crystal  system  theory  remark  result
TiN(100) (clean surface)  reaction [C2H5O]* + MoO2Cl2 → Cl* + [C2H5O]MoO2Cl at a full inhibitor layer of ethanol (bound by EtOH → C2H5O* + ½ H2; 6.7 per nm²), lateral cell area 1.78 nm², under 10 Pa of gas  transition-state theory on optB88-vdW//r2SCAN+rVV10  not checked against measurements; with estimated vibrations  log10 of the reverse rate constant in s⁻¹ (400 °C) 9.8; log10 of the reaction probability per collision (400 °C) -14.2
pristine W(110)  reaction Mo(cht)(CO)3 → Mo(cht)(CO)2* + CO* (Mo(cht)(CO)3 = tricarbonyl(cycloheptatriene)molybdenum) at a full inhibitor layer of 3-hexyne (bound by hexyne → C6H9* + ½ H2; 3.4 per nm²), lateral cell area 1.48 nm², under 10 Pa of gas  transition-state theory on rev-vdW-DF2//r2SCAN+rVV10  not checked against measurements; a product has no bond to the surface, and might desorb; an unconfirmed saddle; with estimated vibrations  log10 of the reverse rate constant in s⁻¹ (250 °C) 11.3
amorphous Ta₂O₅ with 4.7 OH per 100 Å² of surface  reaction O-H* + HfCpCl3 → O-Hf(C5H5)Cl2* + HCl (HfCpCl3 = trichloro(cyclopentadienyl)hafnium), lateral cell area 1.27 nm², under 10 Pa of gas  transition-state theory on rev-vdW-DF2//r2SCAN+rVV10  this method missed its lab check on sticking probabilities; one patch of a glass that a learned potential made; other bonds change too; the slab has a lower form; with estimated vibrations  log10 of the reverse rate constant in s⁻¹ (250 °C) 10.1; log10 of the reaction probability per collision (250 °C) 0.0
Cu2O(100) with 5.6 bridging OH per nm² (a model of copper's native oxide)  reaction C4H9S* + H2 → BuSH + H* at a full inhibitor layer of butanethiol (bound by BuSH + OH* → C4H9S* + H2O; 5.6 per nm²), 1.43 nm² cell, gas at 10 Pa  transition-state theory on rev-vdW-DF2//r2SCAN+rVV10  r2SCAN+rVV10 missed its lab check on layers' densities and losses; a higher saddle may lie on the way  log10 of the reverse rate constant in s⁻¹ (250 °C) 7.8; log10 of the reaction probability per collision (250 °C) -18.6
bare Ru(0001)  reaction MoO2Cl2 → MoOCl2* + O* at a full inhibitor layer of trimethoxy(propyl)silane (bound by Si(nPr)(OMe)3 → SiC6H15O3* + ½ H2; 1.9 per nm²), 1.57 nm² cell, gas at 10 Pa  transition-state theory on optB88-vdW//r2SCAN+rVV10  not checked against measurements; from a constrained structure, not a true saddle; the inhibitors move aside, over an unknown barrier; the top may be a constrained point on the way into the layer; with estimated vibrations  log10 of the reverse rate constant in s⁻¹ (400 °C) 1.2
bare TiSi₂ (C54) (001)  reaction Si(nPr)(OMe)3 → C6H15O3Si* + H* (by C-H scission; Si(nPr)(OMe)3 = trimethoxy(propyl)silane), lateral cell area 1.57 nm², under 10 Pa of gas  transition-state theory on optB88-vdW//r2SCAN+rVV10  r2SCAN+rVV10 missed its lab check on sticking probabilities; a lower, reacted state exists; the slab has a lower form; with estimated vibrations  log10 of the reverse rate constant in s⁻¹ (250 °C) 9.9; log10 of the reaction probability per collision (250 °C) -0.2
pristine Mo(110)  reaction MoCl5 → MoCl4* + Cl* at a full inhibitor layer of butanethiol (bound by BuSH → C4H9S* + ½ H2; 5.9 per nm²), lateral cell area 1.54 nm², under 10 Pa of gas  transition-state theory on optB88-vdW//r2SCAN+rVV10  not checked against measurements; each molecule is taken to wait as the bound ion; from a constrained structure, not a true saddle; its electronic state is in doubt; the inhibitors move aside, over an unknown barrier; the top may be a constrained point on the way into the layer; with estimated vibrations  log10 of the reverse rate constant in s⁻¹ (400 °C) 2.2
H/Si(100)-(2×1) at one H per dimer atom  reaction RuO4 → RuO3* + O* (with further changes of bonds, opening one of the surface's Si-Si bonds, with one of its O inserted into a bond of the surface), lateral cell area 1.18 nm², under 10 Pa of gas  transition-state theory on HSE06-D3(BJ)//r2SCAN+rVV10  r2SCAN+rVV10 missed its lab check on sticking probabilities; a higher saddle may lie on the way; a lower, reacted state exists; a spin crossing wasn't calculated; a structure isn't fully relaxed; an unconfirmed saddle; other bonds change too; the path was followed in a higher electronic state; with estimated vibrations  log10 of the reverse rate constant in s⁻¹ (250 °C) 10.4; log10 of the reaction probability per collision (250 °C) 0.0
amorphous Si₃N₄ with surface densities of 4.3 NH₂ and 4.3 NH per nm²  reaction [C5H7O2]* + Mo(C6H6)2 → [C5H7O2]Mo(C6H6)* + C6H6 at a full inhibitor layer of acetylacetone (enol) (bound by Hacac + NH2* → C5H7O2* + NH3; 3.4 per nm²), lateral cell area 1.16 nm², under 10 Pa of gas  transition-state theory on HSE06-D3(BJ)//r2SCAN+rVV10  not checked against measurements; from a constrained structure, not a true saddle; its edge-sharing tetrahedra may be unusually reactive; one patch of a glass that a learned potential made; the slab has a lower form; the top may be a constrained point on the way into the layer; with estimated vibrations  log10 of the reverse rate constant in s⁻¹ (250 °C) 8.0
pristine Cu(111)  reaction Hf(NMe2)4 → C8H23HfN4* + H* (by C-H scission; Hf(NMe2)4 = tetrakis(dimethylamido)hafnium) at a full inhibitor layer of iodoethane (bound by EtI → C2H5* + I*; 2.7 per nm²), lateral cell area 1.48 nm², under 10 Pa of gas  transition-state theory on r2SCAN+rVV10  not checked against measurements; a product has no bond to the surface, and might desorb; the inhibitors move aside, over an unknown barrier; with estimated vibrations  log10 of the reverse rate constant in s⁻¹ (250 °C) 12.2
amorphous HfO₂ with 6.7 OH per 100 Å² of surface  reaction Hf(NMe2)4 → HfC8H24N4(H)* (in which the surface's O-H bond parts, with what it took from the surface in brackets; Hf(NMe2)4 = tetrakis(dimethylamido)hafnium) at a full inhibitor layer of ethanethiol (bound by EtSH + OH* → C2H5S* + H2O; 3.3 per nm²), lateral cell area 1.19 nm², under 10 Pa of gas  transition-state theory on HSE06-D3(BJ)//r2SCAN+rVV10  not checked against measurements; an unconfirmed saddle; one patch of a glass that a learned potential made; with estimated vibrations  log10 of the reverse rate constant in s⁻¹ (250 °C) 9.3; log10 of the forward rate per site in s⁻¹, ignoring the reverse reaction (250 °C) 0.8
amorphous TiO₂ with 4.1 OH per 100 Å² of surface  reaction MoCl5 → MoCl4* + Cl* (with one of the surface's O pulled off it and onto the Mo), lateral cell area 1.46 nm², under 10 Pa of gas  transition-state theory on HSE06-D3(BJ)//r2SCAN+rVV10  r2SCAN+rVV10 missed its lab check on sticking probabilities; a higher saddle may lie on the way; one patch of a glass that a learned potential made; other bonds change too  log10 of the reverse rate constant in s⁻¹ (250 °C) 3.8
model native oxide of W: a-WO₃, 4.1 OH nm⁻²  reaction C4H9S* + H2 → BuSH + H* at a full inhibitor layer of butanethiol (bound by BuSH + OH* → C4H9S* + H2O; 4.1 per nm²), lateral cell area 1.46 nm², under 10 Pa of gas  transition-state theory on optB88-vdW//r2SCAN+rVV10  r2SCAN+rVV10 missed its lab check on layers' densities and losses; one patch of a glass that a learned potential made  log10 of the reverse rate constant in s⁻¹ (250 °C) 7.5; log10 of the rate constant of desorption of the gaseous product in s⁻¹ (250 °C) 12.8; log10 of the reaction probability per collision (250 °C) -17.3
amorphous SiO2 with 4.1 OH per nm², carrying the product of O-H* + Mo(PhEt)2 → O-Mo(PhEt)(PhEt·H)*  reaction Mo(PhEt)(PhEt·H)* + H2 → MoH(PhEt)(PhEt·H)* + H* (with that H on an atom that held the fragment), lateral cell area 1.45 nm², under 10 Pa of gas  transition-state theory on r2SCAN+rVV10  not checked against measurements; a lower path may exist; a product has no bond to the surface, and might desorb; a structure isn't fully relaxed; one patch of a glass that a learned potential made; other bonds change too; the precursor's own reaction is doubtful; the saddle covers only part of the step; the slab has a lower form  log10 of the reverse rate constant in s⁻¹ (250 °C) 3.6
hydroxylated monoclinic ZrO₂ (-111) surface with a bridging OH density of 4.5 nm⁻²  reaction O-H* + HfI4 → O-HfI3* + HI, lateral cell area 1.33 nm², under 10 Pa of gas  transition-state theory on r2SCAN+rVV10  this method missed its lab check on sticking probabilities; a lower path may exist; other bonds change too  log10 of the reverse rate constant in s⁻¹ (250 °C) 11.6; log10 of the reaction probability per collision (250 °C) 0.0
amorphous Al₂O₃ with 7.2 OH per 100 Å² of surface  reaction [C2H5S2]* + MoO2Cl2 → Cl* + [C2H5S2]MoO2Cl at a full inhibitor layer of 1,2-ethanedithiol (bound by ethanedithiol + OH* → C2H5S2* + H2O; 2.7 per nm²), lateral cell area 1.11 nm², under 10 Pa of gas  transition-state theory on optB88-vdW//r2SCAN+rVV10  not checked against measurements; an unconfirmed saddle; in the adsorbed product the ligand only bridges to the surface; one patch of a glass that a learned potential made; the slab has a lower form; with estimated vibrations  log10 of the reverse rate constant in s⁻¹ (400 °C) 7.1